Simulation summary

Zr2Ni14Si3 [R-3m] by DFT (r2SCAN) -> real permittivity ε′ at 633 nm -9.9, optical dielectric constant (imaginary part, 633 nm) 22
Zn3Al12Ge [P4/mmm] by DFT (r2SCAN) -> real permittivity ε′ at 633 nm -51, optical dielectric constant (imaginary part, 633 nm) 37